Calculated properties

V_O in low-density a-InGaZnO4 (4.75 g/cm³) (simulation cell of 168 atoms, sample ID 7) was studied in DD-PBE0 (remark: a learned potential made the glass; not checked against measurements), where its migration energy for long-range transport measured from the global-minimum site, charge state +2 equals 1.65 eV.